Computed values

Crystal, Space group, Case, Functional, Remark, Result
double perovskite MgLa2GeO6, -, "Ba_La, 1 in 6", HSEsol, -, calculated widest DOS gap near the Fermi level EF 5.689 eV; calculated energy separation between the highest filled and lowest empty states 0.000 eV; total spin magnetic moment of the cell 1 μB; largest on-site spin moment 0.205 μB
cubic K2NiPbN6O12, Fm-3, "Se_N, 1 in 12", HSE, -, calculated widest DOS gap near the Fermi level EF 2.273 eV; calculated energy separation between the highest filled and lowest empty states 2.273 eV; total spin magnetic moment of the cell 3 μB; largest on-site spin moment 1.650 μB
pyrite platinum pernitride, -, "Cr_Pt, 1 in 8", HSE, "doubtful: the moment doesn't fit the electron count, so bands are partly filled on this k-mesh", calculated widest DOS gap near the Fermi level EF 1.600 eV; calculated energy separation between the highest filled and lowest empty states 0.000 eV; total spin magnetic moment of the cell 3.5 μB; largest on-site spin moment 2.927 μB
monoclinic GaAl5As3Sb3, Pm, "Be_Al (site 2 of 5), 1 in 20", HSE, -, calculated widest DOS gap near the Fermi level EF 1.270 eV; calculated energy separation between the highest filled and lowest empty states 0.000 eV
Ba4SrAu2O8, I4/mmm, "neutral Sr interstitial, 30-atom cell", HSE, -, calculated widest DOS gap near the Fermi level EF 1.047 eV; calculated energy separation between the highest filled and lowest empty states 0.939 eV; total spin magnetic moment of the cell 2 μB; largest on-site spin moment 0.473 μB
LaAt3, -, "Br substituting for At (2-fold site) in a sheet, 1 in 24", HSE, -, calculated widest DOS gap near the Fermi level EF 2.719 eV; calculated energy separation between the highest filled and lowest empty states 2.719 eV
Cs3H2Br, P-3m1, "Rb substituting for Cs (next to 6 H), 1 in 12", HSE, -, calculated widest DOS gap near the Fermi level EF 3.607 eV; calculated energy separation between the highest filled and lowest empty states 3.607 eV
double perovskite MgLa2TiO6, -, "Y_La, 1 in 8", HSE, -, calculated widest DOS gap near the Fermi level EF 5.027 eV; calculated energy separation between the highest filled and lowest empty states 5.027 eV